DFT results

compound & system & functional & average nearest-neighbor distance ⟨d_NN⟩ [Å] & thickness d from the bottommost to the topmost atom [Å] & shortest C nearest-neighbour distance [Å] & largest C–ligand distance in the first coordination shell [Å] \\
\hline
C1 I1 Y1 & two-dimensional crystal, +1.2% biaxial strain in its plane & PBE & 2.265 & 6.883 & 1.325 & 1.325 \\